DFT results

a vacancy of O at the 180° domain wall on (100) in tetragonal PbTiO3, with a and b clamped to SrTiO3, charge +2, defect at (0.5, 0, 0.5) of the non-polar parent's cell, one defect per 65 Å² of wall, wall moving held flat by HSE06 on r2SCAN+rVV10 geometries (remark: not checked against measurements; uncorrected for its images' field, which can attract the wall; may not be converged with the cell's length) → migration barrier for the domain-wall step through the defect, easier direction 0.547 eV, barrier to the wall stepping through the defect in the less favourable direction 0.548 eV, Ea for domain-wall motion past the defect (overall, easy direction) 0.639 eV, Ea for domain-wall motion past the defect (overall, hard direction) 0.642 eV
Ti impurity replacing Hf at the 180° DW on (010) in the polar o-phase (Pca2_1) of HfO2, wall without tetragonal-mode reversal or polar-layer shift, moving with O kept inside its cation tetrahedron, one q = 0 defect per 53 Å² of wall, located at (0, 0, 0) in the non-polar parent cell by PBEsol on r2SCAN+rVV10 geometries (remark: not checked against measurements) → migration barrier for the domain-wall step through the defect, easier direction 0.220 eV, barrier to the wall stepping through the defect in the less favourable direction 0.337 eV, Ea for domain-wall motion past the defect (overall, easy direction) 0.490 eV, Ea for domain-wall motion past the defect (overall, hard direction) 0.491 eV, ΔE‡ for motion of the undefected domain wall, same area of wall 0.234 eV
La substituting for Hf paired with an O vacancy at the 180° domain wall on (010) in polar orthorhombic (Pca2₁) HfO2, wall propagation by O passage through the cation plane, tetragonal mode flipped with zero polar-layer shift (local Pbca stacking), total defect charge +1, sites (0, 0, 0) and (0.25, -0.25, 0.25) of the nonpolar prototype cell, 3-fold O site, areal pair density 1/(53 Å²) by PBEsol on r2SCAN+rVV10 geometries (remark: not checked against measurements; the defect's form is only metastable; uncorrected for its images' field, which can attract the wall) → migration barrier for the domain-wall step through the defect, easier direction 0.756 eV, barrier to the wall stepping through the defect in the less favourable direction 0.932 eV, Ea for domain-wall motion past the defect (overall, easy direction) 0.975 eV, Ea for domain-wall motion past the defect (overall, hard direction) 1.040 eV
Gd impurity replacing Zr at the 180° DW on (100) in the polar o-phase (Pca2_1) of ZrO2, with the tetragonal pattern reversed and the polar layers in register, charge -1, defect at (0, 0, 0) of the non-polar parent's cell, one defect per 51 Å² of wall, wall moving with oxygen crossing the cation plane by LDA on r2SCAN+rVV10 geometries (remark: not checked against measurements; uncorrected for its images' field, which can attract the wall) → migration barrier for the domain-wall step through the defect, easier direction 0.020 eV, barrier to the wall stepping through the defect in the less favourable direction 0.175 eV, Ea for domain-wall motion past the defect (overall, easy direction) 0.291 eV, Ea for domain-wall motion past the defect (overall, hard direction) 0.294 eV
substitutional Y on the Al site at the 180° domain wall lying in the (21-30) plane of wurtzite AlN, IDB* wall with kinks 2½ cells apart that move as it steps, under +4% biaxial strain transverse to the polar axis, one defect of charge 0 per 83 Å² of wall by LDA on r2SCAN+rVV10 geometries (remark: not checked against measurements) → migration barrier for the domain-wall step through the defect, easier direction 0.424 eV, barrier to the wall stepping through the defect in the less favourable direction 0.440 eV, Ea for domain-wall motion past the defect (overall, easy direction) 0.796 eV, Ea for domain-wall motion past the defect (overall, hard direction) 0.835 eV, ΔE‡ for motion of the undefected domain wall, same area of wall 0.598 eV
a vacancy of Al at the 180° domain wall on (11-20) in wurtzite AlN, the armchair inversion boundary, charge -3, one defect per 107 Å² of wall, wall moving held flat by LDA on r2SCAN+rVV10 geometries (remark: not checked against measurements; uncorrected for its images' field, which can attract the wall) → migration barrier for the domain-wall step through the defect, easier direction 1.202 eV, barrier to the wall stepping through the defect in the less favourable direction 1.202 eV, Ea for domain-wall motion past the defect (overall, easy direction) 2.415 eV, Ea for domain-wall motion past the defect (overall, hard direction) 2.415 eV
substitutional Fe on the Ga site at the 180° domain wall lying in the (10-10) plane of wurtzite GaN, zigzag-type IDB*, defect charge state 0, defect coverage of one per 99 Å² of wall, planar wall displacement by r2SCAN+rVV10 (remark: not checked against measurements) → migration barrier for the domain-wall step through the defect, easier direction 3.242 eV, barrier to the wall stepping through the defect in the less favourable direction 3.308 eV, Ea for domain-wall motion past the defect (overall, easy direction) 3.512 eV, Ea for domain-wall motion past the defect (overall, hard direction) 3.517 eV, ΔE‡ for motion of the undefected domain wall, same area of wall 3.439 eV
Nb-site W at the (11-20) 180° domain boundary in R3c LiNbO3, Y wall, defect charged +1, at (0.5, 0.5, 0.5) of the rhombohedral cell of the unpolarized parent, 82 Å² of wall for each defect by HSE06 on r2SCAN+rVV10 geometries (remark: not checked against measurements; uncorrected for its images' field, which can attract the wall) → migration barrier for the domain-wall step through the defect, easier direction 0.224 eV, barrier to the wall stepping through the defect in the less favourable direction 0.225 eV, Ea for domain-wall motion past the defect (overall, easy direction) 0.307 eV, Ea for domain-wall motion past the defect (overall, hard direction) 0.308 eV
substitutional Yb on the Al site at the 180° domain wall lying in the (10-10) plane of wurtzite AlN, zigzag-type IDB*, defect charge state 0, defect coverage of one per 185 Å² of wall, planar wall displacement by r2SCAN on r2SCAN+rVV10 geometries (remark: not checked against measurements) → migration barrier for the domain-wall step through the defect, easier direction 5.975 eV, barrier to the wall stepping through the defect in the less favourable direction 6.112 eV, Ea for domain-wall motion past the defect (overall, easy direction) 6.068 eV, Ea for domain-wall motion past the defect (overall, hard direction) 6.112 eV, ΔE‡ for motion of the undefected domain wall, same area of wall 6.017 eV
Li-site Ta at the (11-20) 180° domain boundary in R3c LiTaO3, Y wall, defect charged +4, at (0.25, 0.25, 0.25) of the rhombohedral cell of the unpolarized parent, 81 Å² of wall for each defect by r2SCAN+rVV10 (remark: not checked against measurements; the periodic cell distorts the wall's potential step; uncorrected for its images' field, which can attract the wall) → migration barrier for the domain-wall step through the defect, easier direction 1.217 eV, barrier to the wall stepping through the defect in the less favourable direction 1.235 eV, Ea for domain-wall motion past the defect (overall, easy direction) 1.244 eV, Ea for domain-wall motion past the defect (overall, hard direction) 1.287 eV
Y in place of Hf at the 180° domain wall on (100) in polar orthorhombic (Pca21) Hf0.5Zr0.5O2, with the tetragonal pattern kept and the polar layers in register, cations ordered in planes that alternate along c, charge -1, defect at (0, 0, 0) of the non-polar parent's cell, one defect per 51 Å² of wall, wall moving with oxygen staying in its cation tetrahedron by HSE06 on r2SCAN+rVV10 geometries (remark: not checked against measurements; the fixed cell favours places midway through a step; depends on the cell's width; uncorrected for its images' field, which can attract the wall) → migration barrier for the domain-wall step through the defect, easier direction 0.060 eV, barrier to the wall stepping through the defect in the less favourable direction 0.061 eV, Ea for domain-wall motion past the defect (overall, easy direction) 0.345 eV, Ea for domain-wall motion past the defect (overall, hard direction) 0.370 eV
proton bound to oxygen at the 180-degree domain wall on (100) in polar orthorhombic (Pca21) Hf0.5Zr0.5O2, X2^- mode keeps its sign across the DW, polar layers unshifted, [001] layered cation ordering, q = +1, O_3c site at (0.25, 0.75, 0.25) in the nonpolar reference cell, 1 defect/51 Å² of DW, DW motion by O shifts inside the cation tetrahedra by LDA on r2SCAN+rVV10 geometries (remark: not checked against measurements; the fixed cell favours places midway through a step; depends on the cell's width; a lower path may be missing; uncorrected for its images' field, which can attract the wall) → migration barrier for the domain-wall step through the defect, easier direction 0.529 eV, barrier to the wall stepping through the defect in the less favourable direction 0.544 eV, Ea for domain-wall motion past the defect (overall, easy direction) 0.531 eV, Ea for domain-wall motion past the defect (overall, hard direction) 0.544 eV
La impurity replacing Zr at the 180° DW on (010) in the polar o-phase (Pca2_1) of ZrO2, Pbca-like wall, tetragonal mode reversed, polar layers in registry, charge state -1, defect at (0, 0, 0) in the nonpolar parent cell, one defect per 54 Å² of wall, wall motion with O passing through the cation plane by r2SCAN+rVV10 (remark: not checked against measurements; uncorrected for its images' field, which can attract the wall) → migration barrier for the domain-wall step through the defect, easier direction 0.646 eV, barrier to the wall stepping through the defect in the less favourable direction 0.730 eV, Ea for domain-wall motion past the defect (overall, easy direction) 0.742 eV, Ea for domain-wall motion past the defect (overall, hard direction) 0.825 eV
a proton bound to O at the 180° domain wall on (11-20) in R3c LiNbO3, the Y wall, charge +1, defect at (0.875, 0.25, 0.625) of the non-polar parent's rhombohedral cell, one defect per 82 Å² of wall by LDA on r2SCAN+rVV10 geometries (remark: not checked against measurements; uncorrected for its images' field, which can attract the wall) → migration barrier for the domain-wall step through the defect, easier direction 0.022 eV, barrier to the wall stepping through the defect in the less favourable direction 0.112 eV, Ea for domain-wall motion past the defect (overall, easy direction) 0.613 eV, Ea for domain-wall motion past the defect (overall, hard direction) 0.669 eV
Y substituting for Hf paired with an O vacancy at the 180° domain wall on (010) in polar orthorhombic (Pca2₁) HfO2, with the tetragonal pattern reversed and the polar layers in register, which is locally Pbca, charge +1, defect at (0, 0, 0) and (0.25, -0.25, -0.25) of the non-polar parent's cell, 3-fold O site, one defect per 53 Å² of wall, wall moving with oxygen staying in its cation tetrahedron by r2SCAN on r2SCAN+rVV10 geometries (remark: not checked against measurements; uncorrected for its images' field, which can attract the wall) → migration barrier for the domain-wall step through the defect, easier direction 0.485 eV, barrier to the wall stepping through the defect in the less favourable direction 0.756 eV, Ea for domain-wall motion past the defect (overall, easy direction) 2.148 eV, Ea for domain-wall motion past the defect (overall, hard direction) 2.303 eV
Ce impurity replacing Hf at the 180° DW on (010) in the polar o-phase (Pca2_1) of HfO2, wall without tetragonal-mode reversal or polar-layer shift, moving with O kept inside its cation tetrahedron, one q = 0 defect per 53 Å² of wall, located at (0, 0, 0) in the non-polar parent cell by LDA on r2SCAN+rVV10 geometries (remark: not checked against measurements; no true barrier, as the top lies below an end in this method) → migration barrier for the domain-wall step through the defect, easier direction -0.015 eV, barrier to the wall stepping through the defect in the less favourable direction 0.310 eV
N impurity replacing O at the 180° DW on (100) in the polar o-phase (Pca2_1) of HfO2, with the tetragonal pattern reversed and the polar layers in register, charge -1, defect at (0.25, 0.75, 0.25) of the non-polar parent's cell, 3-fold O site, one defect per 51 Å² of wall, wall moving with oxygen crossing the cation plane by PBEsol on r2SCAN+rVV10 geometries (remark: not checked against measurements; uncorrected for its images' field, which can attract the wall) → migration barrier for the domain-wall step through the defect, easier direction 0.061 eV, barrier to the wall stepping through the defect in the less favourable direction 0.249 eV, Ea for domain-wall motion past the defect (overall, easy direction) 0.185 eV, Ea for domain-wall motion past the defect (overall, hard direction) 0.249 eV
Si in place of Al at the 180° domain wall on (21-30) in wurtzite AlN, an IDB* with a kink every 2½ cells, whose step moves those kinks, charge +1, one defect per 82 Å² of wall by HSE06 on r2SCAN+rVV10 geometries (remark: not checked against measurements; uncorrected for its images' field, which can attract the wall) → migration barrier for the domain-wall step through the defect, easier direction 1.616 eV, barrier to the wall stepping through the defect in the less favourable direction 1.616 eV, Ea for domain-wall motion past the defect (overall, easy direction) 1.616 eV, Ea for domain-wall motion past the defect (overall, hard direction) 1.677 eV
substitutional O on the N site at the 180° domain wall lying in the (10-10) plane of wurtzite AlN, zigzag IDB* held planar during migration, +2% biaxial strain normal to the polar axis, one defect in charge state +1 per 93 Å² of boundary by r2SCAN+rVV10 (remark: not checked against measurements; uncorrected for its images' field, which can attract the wall) → migration barrier for the domain-wall step through the defect, easier direction 2.362 eV, barrier to the wall stepping through the defect in the less favourable direction 2.542 eV, Ea for domain-wall motion past the defect (overall, easy direction) 2.645 eV, Ea for domain-wall motion past the defect (overall, hard direction) 2.660 eV
N in place of O at the 180° domain wall on (010) in polar orthorhombic (Pca21) ZrO2, with the tetragonal pattern reversed and the polar layers in register, which is locally Pbca, charge -1, defect at (0.25, 0.25, 0.25) of the non-polar parent's cell, 4-fold O site, one defect per 54 Å² of wall, wall moving with oxygen crossing the cation plane by HSE06 on r2SCAN+rVV10 geometries (remark: not checked against measurements; uncorrected for its images' field, which can attract the wall) → migration barrier for the domain-wall step through the defect, easier direction 0.778 eV, barrier to the wall stepping through the defect in the less favourable direction 0.789 eV, Ea for domain-wall motion past the defect (overall, easy direction) 0.841 eV, Ea for domain-wall motion past the defect (overall, hard direction) 0.856 eV
substitutional Li on the Al site at the 180° domain wall lying in the (10-10) plane of wurtzite AlN, zigzag-type IDB*, defect charge state -2, defect coverage of one per 93 Å² of wall, planar wall displacement by LDA on r2SCAN+rVV10 geometries (remark: not checked against measurements; the path didn't fully converge; uncorrected for its images' field, which can attract the wall) → migration barrier for the domain-wall step through the defect, easier direction 2.218 eV, barrier to the wall stepping through the defect in the less favourable direction 2.665 eV, Ea for domain-wall motion past the defect (overall, easy direction) 3.257 eV, Ea for domain-wall motion past the defect (overall, hard direction) 3.325 eV
Zr impurity replacing Hf at the 180° DW on (100) in the polar o-phase (Pca2_1) of Hf0.5Zr0.5O2, wall preserving the tetragonal pattern and polar-layer registry, alternating cation layers stacked along c, defect of charge 0 at (0, 0, 0) in the nonpolar parent cell, one per 51 Å² of wall, oxygen shifting only within its metal tetrahedron as the wall advances by LDA on r2SCAN+rVV10 geometries (remark: not checked against measurements; the fixed cell favours places midway through a step; depends on the cell's width) → migration barrier for the domain-wall step through the defect, easier direction 0.240 eV, barrier to the wall stepping through the defect in the less favourable direction 0.240 eV, Ea for domain-wall motion past the defect (overall, easy direction) 0.300 eV, Ea for domain-wall motion past the defect (overall, hard direction) 0.302 eV
vacancy–impurity pair (Ga vacancy, O on the N site) at the 180° (10-10) domain wall in wurtzite-phase GaN, IDB* (zigzag) domain wall, total defect charge q = -2, defect at x, y, z = (0.333, 0.667, 0) and (0.333, 0.667, -0.5) in the non-polar parent phase cell, one per 99 Å² of wall area, no bowing or kinks during wall motion by r2SCAN on r2SCAN+rVV10 geometries (remark: not checked against measurements; the defect partly reverses its neighbours; uncorrected for its images' field, which can attract the wall) → migration barrier for the domain-wall step through the defect, easier direction 2.121 eV, barrier to the wall stepping through the defect in the less favourable direction 2.690 eV, Ea for domain-wall motion past the defect (overall, easy direction) 3.708 eV, Ea for domain-wall motion past the defect (overall, hard direction) 4.715 eV
substitutional Mg on the Zn site at the 180° domain wall lying in the (21-30) plane of wurtzite ZnO, IDB*-type boundary kinked every 2½ cells, advancing by displacement of its kinks, defect in the 0 charge state, 89 Å² of wall per defect by r2SCAN+rVV10 (remark: not checked against measurements) → migration barrier for the domain-wall step through the defect, easier direction 0.501 eV, barrier to the wall stepping through the defect in the less favourable direction 0.501 eV, Ea for domain-wall motion past the defect (overall, easy direction) 0.510 eV, Ea for domain-wall motion past the defect (overall, hard direction) 0.510 eV, ΔE‡ for motion of the undefected domain wall, same area of wall 0.491 eV